DFT results

formula	symmetry	system	functional	remark	result
orthorhombic MoPt₂Si₃	Pmc2₁	r2SCAN-optimized geometry with lattice parameters a < c < b	HSE06 + Boltzmann transport with a constant mean free path	the same calculation in r2SCAN missed its lab check; so anisotropic that a polycrystal's value can lie far from the mean	ordinary weak-field Hall coefficient at 295 K (negative if electron-like) (field along a) -4.82 ×10⁻¹⁰ m³/C; ordinary weak-field Hall coefficient at 295 K (negative if electron-like) (field along b) 1.36 ×10⁻¹⁰ m³/C; ordinary weak-field Hall coefficient at 295 K (negative if electron-like) (field along c) 2.33 ×10⁻¹⁰ m³/C; ordinary weak-field Hall coefficient at 295 K (negative if electron-like) (averaged over directions) -0.374 ×10⁻¹⁰ m³/C
tetragonal HfCuGe₂	P4/nmm	relaxed using the r2SCAN functional	r2SCAN + SOC + Boltzmann transport with a constant mean free path	the same calculation in r2SCAN missed its lab check	ordinary weak-field Hall coefficient at 295 K (negative if electron-like) (field along a) 5.43 ×10⁻¹⁰ m³/C; ordinary weak-field Hall coefficient at 295 K (negative if electron-like) (field along c) 1.68 ×10⁻¹⁰ m³/C; ordinary weak-field Hall coefficient at 295 K (negative if electron-like) (averaged over directions) 4.18 ×10⁻¹⁰ m³/C